Relaxed structures from a DFT study of N on O's site near the interface of Al2O3 on GaN(0001)

They can include metastable forms and reference structures, such as a clean host or a free molecule. Learned potentials proposed many of the starting structures, and made any amorphous part.

A periodic cell (Al104Ga150H8N151O157, charge +1), relaxed in HSE06:
570
Lattice="11.037 11.47 0 -11.92 11.47 0 -0.3313 -0.3754 23.6772" pbc="T T T"
N -3.609 5.5 0.042
N 0.811 10.083 0.022
N -4.047 16.976 0.047
N 0.368 21.574 0.049
N 2.542 4.019 0.067
N -0.511 4.787 0.12
N -4.513 8.562 0.149
N -3.164 13.931 0.112
N 8.305 13.933 0.125
N 2.087 15.481 0.093
N -0.958 16.267 0.127
N 0.349 1.697 0.202
N 4.761 6.285 0.167
N 6.968 8.564 0.158
N -7.569 9.373 0.184
N 3.912 9.366 0.206
N -5.372 11.649 0.236
N 6.103 11.647 0.244
N -0.098 13.161 0.196
N 4.312 17.742 0.159
N 1.693 7.067 0.258
N -1.43 7.836 0.299
N -2.315 10.893 0.277
N 9.174 10.906 0.293
N 1.247 18.541 0.258
N -1.862 19.316 0.29
Ga -8.92 10.639 0.748
Ga 2.545 10.632 0.75
Ga -6.748 12.964 0.677
Ga 4.719 12.958 0.675
Ga -9.748 13.68 0.697
Ga 1.72 13.668 0.709
Ga -4.551 15.213 0.674
Ga 6.918 15.215 0.682
Ga -7.595 15.949 0.746
Ga -0.994 3.015 0.776
Ga 1.236 5.245 0.799
Ga -1.893 6.005 0.8
Ga -4.918 6.757 0.765
Ga 3.485 7.571 0.833
Ga 0.347 8.359 0.832
Ga -5.806 9.835 0.825
Ga 5.678 9.836 0.845
Ga -0.505 11.336 0.79
Ga -3.609 12.206 0.849
Ga -1.436 14.487 0.774
Ga 3.875 15.949 0.753
Ga 0.787 16.723 0.81
Ga -2.334 17.486 0.805
Ga -5.353 18.225 0.779
Ga 3.046 19.05 0.815
Ga -0.089 19.84 0.84
Ga -0.937 22.82 0.816
Ga -2.792 9.09 0.882
Ga 8.698 9.096 0.886
Ga 7.866 12.206 0.862
N 2.116 2.209 2.671
N -0.978 2.975 2.725
N 4.311 4.499 2.711
N 1.229 5.266 2.742
N -1.867 6.016 2.75
N -4.951 6.789 2.727
N 6.532 6.794 2.737
N -8.936 10.627 2.711
N 2.54 10.625 2.712
N -0.523 11.375 2.735
N -6.733 12.919 2.666
N 4.74 12.914 2.666
N 1.671 13.673 2.678
N -1.417 14.449 2.725
N -4.52 15.206 2.677
N 6.95 15.2 2.678
N 3.864 15.963 2.715
N 3.438 7.566 2.764
N 0.355 8.334 2.768
N -2.759 9.095 2.805
N 8.722 9.096 2.809
N -5.832 9.859 2.76
N 5.648 9.858 2.775
N 10.955 11.379 2.753
N -3.63 12.167 2.776
N 7.844 12.163 2.787
N 0.784 16.738 2.75
N -2.308 17.494 2.757
N 2.995 19.036 2.753
N -0.089 19.806 2.774
Ga -8.486 12.411 3.341
Ga 2.989 12.408 3.349
Ga -6.277 14.692 3.331
Ga 5.194 14.686 3.336
Ga 0.356 1.703 3.36
Ga 2.553 3.981 3.358
Ga -0.537 4.753 3.383
Ga -3.642 5.501 3.356
Ga 4.766 6.277 3.366
Ga 1.671 7.046 3.394
Ga -1.423 7.805 3.382
Ga -4.527 8.57 3.401
Ga 6.958 8.572 3.415
Ga -7.609 9.36 3.37
Ga 3.867 9.36 3.38
Ga 0.793 10.115 3.404
Ga -2.301 10.887 3.395
Ga 9.178 10.886 3.407
Ga -5.412 11.658 3.363
Ga 6.064 11.659 3.377
Ga -0.091 13.169 3.357
Ga -3.194 13.959 3.371
Ga 8.283 13.957 3.373
Ga 2.105 15.45 3.362
Ga -0.981 16.226 3.392
Ga -4.079 16.974 3.366
Ga 4.319 17.746 3.357
Ga 1.23 18.519 3.396
Ga -1.864 19.28 3.398
Ga 0.357 21.586 3.407
N 0.341 1.69 5.316
N 2.537 3.982 5.318
N -0.544 4.746 5.335
N -3.642 5.511 5.308
N 4.754 6.292 5.321
N 1.658 7.041 5.342
N -1.425 7.805 5.332
N -4.525 8.583 5.343
N -7.619 9.351 5.322
N 3.858 9.356 5.331
N 0.777 10.105 5.348
N -2.304 10.88 5.344
N -5.411 11.647 5.312
N 6.066 11.646 5.328
N -8.502 12.401 5.301
N 2.976 12.403 5.311
N -0.104 13.161 5.317
N -3.19 13.94 5.33
N 8.287 13.935 5.329
N -6.282 14.694 5.295
N 5.191 14.686 5.3
N 2.088 15.451 5.323
N -0.99 16.22 5.346
N -4.082 16.99 5.321
N 4.307 17.754 5.312
N 1.212 18.511 5.344
N 0.336 21.572 5.349
N 6.957 8.587 5.357
N 9.173 10.876 5.356
N -1.871 19.279 5.35
Ga 4.311 4.5 5.926
Ga -4.959 6.79 5.946
Ga -6.739 12.914 5.941
Ga 3.863 15.964 5.926
Ga 2.981 19.033 5.949
Ga 2.098 2.196 5.965
Ga -0.98 2.959 5.968
Ga 1.216 5.257 5.977
Ga -1.879 6.02 5.952
Ga 6.522 6.798 5.965
Ga 3.424 7.567 5.957
Ga 0.333 8.316 5.979
Ga -2.746 9.087 5.962
Ga 8.73 9.089 5.993
Ga -5.855 9.867 5.958
Ga 5.625 9.864 5.971
Ga -8.941 10.622 5.972
Ga 2.537 10.626 5.98
Ga -0.541 11.385 5.988
Ga 10.94 11.381 5.989
Ga -3.646 12.15 5.958
Ga 7.836 12.147 5.969
Ga 4.737 12.91 5.959
Ga 1.652 13.668 5.971
Ga -1.421 14.432 5.978
Ga -4.522 15.21 5.955
Ga 6.955 15.203 5.95
Ga 0.771 16.729 5.987
Ga -2.321 17.495 5.975
Ga -0.109 19.789 5.991
N -0.094 -0.107 7.943
N 2.084 2.188 7.927
N -0.981 2.943 7.927
N -4.082 3.73 7.904
N 4.305 4.511 7.873
N 1.2 5.252 7.948
N -1.892 6.013 7.9
N -4.956 6.802 7.891
N 6.522 6.82 7.915
N -8.071 7.562 7.897
N 3.41 7.577 7.91
N 0.329 8.304 7.933
N -2.739 9.08 7.911
N 8.732 9.084 7.949
N -5.867 9.875 7.909
N 5.611 9.869 7.921
N -8.96 10.613 7.921
N 2.519 10.625 7.934
N -0.538 11.372 7.947
N -3.655 12.136 7.912
N 7.831 12.129 7.925
N -6.757 12.912 7.889
N 4.723 12.904 7.915
N 1.637 13.664 7.935
N -1.418 14.419 7.941
N -4.522 15.212 7.909
N 3.856 15.966 7.874
N -2.336 17.491 7.929
N -0.118 19.777 7.945
N 0.755 16.726 7.961
Ga -2.757 2.443 8.536
Ga 2.558 3.972 8.516
Ga -3.651 5.52 8.55
Ga -6.729 6.291 8.48
Ga 4.751 6.303 8.496
Ga -4.525 8.606 8.509
Ga -7.633 9.346 8.543
Ga -3.201 13.917 8.533
Ga -6.299 14.691 8.496
Ga 5.18 14.692 8.501
Ga 2.106 15.444 8.535
Ga 0.328 1.66 8.603
Ga -0.596 4.74 8.554
Ga 1.66 7.047 8.562
Ga -1.437 7.779 8.564
Ga 6.947 8.617 8.564
Ga 3.848 9.363 8.563
Ga -10.705 10.077 8.609
Ga 0.77 10.075 8.595
Ga -2.316 10.869 8.554
Ga 9.178 10.873 8.584
Ga 6.059 11.644 8.571
Ga -5.433 11.663 8.566
Ga -8.507 12.385 8.564
Ga 2.96 12.4 8.584
Ga -0.111 13.138 8.622
Ga -1.038 16.217 8.579
Ga -4.102 17.003 8.572
Ga 1.217 18.524 8.573
Ga -1.877 19.258 8.596
N -6.72 6.3 10.403
N 4.75 6.327 10.425
N -4.527 8.647 10.443
N -6.307 14.7 10.426
N 5.174 14.7 10.443
N -2.756 2.441 10.477
N 2.588 3.963 10.476
N -0.633 4.732 10.521
N -3.682 5.517 10.515
N 1.677 7.01 10.548
N -1.441 7.74 10.513
N 6.935 8.68 10.515
N -7.651 9.342 10.486
N 3.818 9.384 10.517
N -2.313 10.867 10.495
N 9.199 10.88 10.532
N -5.475 11.706 10.528
N 6.034 11.676 10.531
N -8.533 12.368 10.519
N -3.201 13.915 10.469
N 2.127 15.444 10.496
N -4.149 17.012 10.542
N 0.318 1.626 10.592
N -10.699 10.015 10.574
N 0.772 10.01 10.559
N 2.937 12.408 10.555
N -0.118 13.104 10.63
N -1.077 16.218 10.559
N 1.229 18.5 10.556
N -1.884 19.231 10.555
Ga -4.095 3.709 11.048
Ga 4.364 4.543 11.029
Ga 1.194 5.189 10.963
Ga -4.547 15.182 11.034
Ga 3.908 16.014 11.04
Ga 0.753 16.693 10.993
Ga 2.102 2.188 11.122
Ga -1.016 2.923 11.122
Ga -4.991 6.849 11.055
Ga 6.466 6.877 11.129
Ga -8.012 7.555 11.104
Ga 3.453 7.588 11.091
Ga -2.744 9.087 11.07
Ga 8.74 9.114 11.115
Ga -5.879 9.898 11.078
Ga 4.712 12.96 11.107
Ga -1.473 14.4 11.135
Ga 0.306 8.216 11.216
Ga 5.565 9.922 11.195
Ga -8.957 10.588 11.2
Ga 2.488 10.622 11.205
Ga -0.568 11.258 11.227
Ga -3.67 12.131 11.164
Ga 7.832 12.132 11.182
Ga -6.82 12.986 11.182
Ga 1.648 13.696 11.217
Ga -1.958 6.01 11.267
Ga -12.005 11.268 11.29
Ga -2.423 17.501 11.281
Ga -0.127 19.709 11.251
H -3.613 12.076 12.702
H 7.859 12.092 12.724
O 1.016 4.931 12.78
O -4.933 7.308 12.832
O 0.645 16.541 12.827
O -7.626 7.383 12.906
O 6.469 7.447 12.903
O 3.851 7.539 12.909
O -2.479 8.891 12.892
O -6.205 9.914 12.89
O -4.609 14.805 12.853
O 6.88 14.795 12.873
O 4.309 16.13 12.887
O -7.062 16.257 12.854
O 1.865 2.347 12.959
O 5.069 10.098 13.036
O -0.397 10.664 13.009
O 4.492 13.174 12.997
O -7.249 13.488 12.97
O -2.918 20.46 12.956
O -1.054 2.961 13.075
O -2.439 6.088 13.138
O 0.194 7.781 13.089
O -8.935 10.796 13.081
O 2.432 10.977 13.092
O 1.427 14.021 13.069
O -1.539 14.491 13.073
O -2.959 17.645 13.135
O -0.716 22.194 13.095
O -0.248 19.345 13.164
Al 0.601 3.452 13.724
Al -3.385 7.597 13.661
Al 5.196 14.729 13.729
Al -6.277 14.795 13.738
Al -3.863 19.17 13.69
Al 4.098 6.037 13.827
Al 0.862 6.321 13.848
Al -6.23 8.293 13.81
Al 4.055 11.522 13.831
Al 0.028 15.117 13.775
Al -2.714 2.902 13.874
Al 5.126 8.473 13.903
Al -3.209 14.376 13.894
Al 0.393 17.883 13.935
Al -1.009 9.12 14.028
Al -7.351 10.819 13.984
Al 3.566 17.405 13.958
Al -1.39 20.695 14.076
Al 0.948 11.01 14.159
Al -10.356 11.141 14.29
Al -8.889 13.802 14.336
O 2.473 6.039 14.575
Al 2.327 13.99 14.618
O -3.237 12.795 14.728
O -4.56 8.573 14.843
O 8.246 12.821 14.776
O -0.752 16.737 14.804
O 1.955 17.653 14.796
O -0.221 5.347 14.896
Al -2.057 5.733 14.928
O 6.837 8.678 14.919
Al -2.608 17.249 14.905
O -7.259 9.346 14.999
O -6.35 11.906 14.964
O -7.719 15.073 14.957
O 3.635 15.188 15.004
O -6.391 6.761 15.064
O -1.885 7.635 15.068
O 0.543 9.533 15.085
O 5.217 11.784 15.14
O 0.024 12.206 15.131
O -2.316 19.131 15.107
O 0.463 0.787 15.21
O 1.5 3.1 15.24
O -2.517 4.04 15.155
O 4.949 6.81 15.164
O -2.097 10.23 15.157
O 9.443 10.291 15.24
O -8.796 12.173 15.16
O 2.869 12.395 15.162
O -5.208 14.429 15.198
O 6.172 14.445 15.237
O -2.941 15.519 15.165
O 0.262 21.107 15.224
O 3.885 9.232 15.335
Al -1.763 11.935 15.326
Al 9.753 12.021 15.413
O 0.824 14.638 15.384
Al -4.872 12.621 15.564
Al 6.656 12.635 15.63
O -4.437 17.429 15.617
O -3.89 5.97 15.727
Al -3.572 9.637 15.89
Al 7.966 9.65 15.962
Al -5.004 7.297 16.135
Al 2.805 6.616 16.207
Al 6.472 7.324 16.15
N 2.863 8.459 16.169
Al -4.004 4.242 16.283
Al -4.44 15.692 16.283
O -4.221 11.097 16.534
Al -7.389 12.307 16.473
Al 4.175 12.393 16.543
Al 1.931 17.947 16.545
Al 0.735 2.111 16.599
O 7.345 11.119 16.638
Al 0.166 13.397 16.629
Al -0.647 16.483 16.608
Al 0.092 5.349 16.662
O 1.055 6.875 16.732
Al 0.983 8.845 16.664
Al -7.44 9.133 16.696
Al -7.566 15.446 16.685
Al 3.936 15.496 16.748
O -1.075 1.661 16.784
O -1.576 12.864 16.801
O -8.947 8.209 16.871
O -2.226 17.287 16.923
Al 0.532 20.634 16.886
O -1.575 5.923 16.987
Al -1.919 7.665 16.966
O 0.276 17.872 16.97
O -3.551 8.312 17.079
O 7.981 8.277 17.081
Al -2.298 19.074 17.053
Al 4.131 9.255 17.159
O -5.754 12.899 17.173
O 5.823 12.984 17.242
O 3.271 5.29 17.321
O -8.072 13.85 17.254
O 3.444 13.894 17.313
O -6.184 8.018 17.354
O 5.419 8.039 17.447
O -0.715 8.874 17.376
O -7.492 10.752 17.448
O -5.979 15.977 17.351
O 5.512 16.025 17.394
O 2.805 16.712 17.446
O -1.143 20.381 17.432
O 0.292 3.79 17.457
O -0.518 14.975 17.514
O 4.094 10.934 17.616
O -2.915 3.91 17.748
O -3.396 15.27 17.765
Al -1.93 2.515 18.022
O 1.126 12.796 18.02
Al -2.298 13.924 18
Al -4.746 11.846 18.059
Al 6.766 11.871 18.125
O -10.368 12.947 18.124
O 1.585 9.729 18.323
O -9.924 9.903 18.466
Al -2.371 5.421 18.701
O -3.381 12.649 18.726
Al -2.85 16.815 18.691
O 8.115 12.708 18.777
Al -8.578 13.812 18.947
Al 2.896 13.819 18.993
O -2.22 18.648 18.968
O -1.79 7.267 19.051
Al -6.412 7.684 19.082
Al -1.189 9.287 19.057
Al 1.127 11.372 19.086
Al -1.586 20.868 19.095
Al 5.153 7.652 19.153
O 3.802 8.868 19.206
O -5.548 10.805 19.235
O -0.596 10.998 19.234
Al -10.338 11.512 19.195
Al -5.998 16.077 19.174
Al 5.474 16.129 19.233
Al 0.391 3.551 19.321
Al 2.95 5.37 19.326
O 5.993 10.851 19.336
O -12.067 11.108 19.275
O 1.689 15.14 19.331
O -0.856 2.295 19.433
O 2.222 3.723 19.355
O -0.736 5.011 19.447
O 4.679 5.998 19.408
O 1.671 6.666 19.41
O -7.735 8.834 19.407
O -2.765 10.122 19.37
O 8.744 10.164 19.38
Al -7.366 10.67 19.354
Al -0.133 14.944 19.405
Al 2.485 16.798 19.387
O -6.824 6.018 19.455
Al 4.183 10.769 19.475
O -1.31 13.632 19.493
O -1.206 16.42 19.45
O 1.243 18.13 19.476
Al 1.937 8.462 19.601
O -8.502 12.094 19.586
O 2.95 12.101 19.639
Al 1.497 19.94 19.639
O -3.908 5.217 19.715
Al -2.024 11.948 19.66
Al 9.493 12.065 19.699
O -7.058 14.721 19.668
O 4.388 14.754 19.698
O -4.377 16.671 19.701
Al -0.636 18.142 19.786
Al -0.201 6.705 19.858
O -4.981 8.113 19.937
Al -4.344 9.697 19.861
Al 7.192 9.715 19.906
O 6.564 8.131 19.987
O -0.331 19.991 20.048
O 0.131 8.53 20.08
O 1.156 11.146 21.085
O -10.324 11.22 21.134
O 0.573 3.665 21.279
O 3.057 5.184 21.292
O -7.494 10.636 21.316
O 3.992 10.614 21.329
O 0.105 15.109 21.317
O 2.611 16.599 21.304
O 2.096 8.65 21.407
O -2.573 12.099 21.399
O 8.936 12.147 21.421
O -5.162 13.57 21.357
O 6.304 13.568 21.359
O -9.441 8.679 21.459
O -6.102 16.255 21.546
O 5.383 16.254 21.53
O -1.124 17.804 21.541
O -2.495 3.865 21.588
O -0.685 6.335 21.579
O -4.224 9.766 21.631
O -8.489 13.774 21.552
O 2.963 13.765 21.563
Al -6.655 14.419 21.559
Al 4.811 14.424 21.58
O -2.941 15.336 21.586
Al -3.856 5.142 21.657
O -3.457 6.932 21.735
O -6.651 7.658 21.736
O 4.837 7.667 21.688
Al 0.488 9.58 21.741
O 7.299 9.78 21.669
Al -8.739 11.948 21.683
Al 2.692 11.938 21.667
Al -4.305 16.605 21.659
O -3.877 18.397 21.739
Al 2.266 3.675 21.844
O -1.435 9.262 21.756
O -1.85 20.758 21.756
Al 0.057 21.095 21.781
Al -0.844 4.523 21.911
Al -4.844 8.083 21.889
Al 6.669 8.09 21.914
Al -3.547 13.606 21.9
Al 7.915 13.626 21.923
Al 1.798 15.12 21.887
Al -1.302 16.009 21.92
Al 4.492 5.907 21.985
Al -7.814 9.021 22.007
Al 4.045 17.375 21.97
Al 3.672 9.007 22.052
Al -2.697 10.48 22.133
Al -2.266 19.012 22.141
Al -1.853 7.538 22.154
Al 8.818 10.512 22.154
H -0.008 1.297 22.86
H 1.363 6.71 22.917
H -5.667 11.245 22.894
H 5.819 11.239 22.903
H -0.457 12.771 22.855
H 0.905 18.189 22.917
N 2.65 11.982 23.645
N -8.814 11.993 23.654
N -6.645 14.345 23.657
N 4.822 14.341 23.656
